Q: What does rVV10 give for a two-dimensional (2D) nanosheet of PbI₂ (P3m1, no. 156) (layer count 3)?
A: The E_vac − E_VBM is 6.27 eV.

Q: What does v2-sregTM give for a sheet of Hf2TiS5Se?
A: The E_vac − E_VBM is 6.22 eV.